Computed values

orthorhombic ordered Sn₀.₅Si₀.₅O₂ (P2₁2₁2, No. 18), (010) slab, 7.4 Å thick film / DFT-PBEsol / surface energy per unit area: 1.15 J/m^2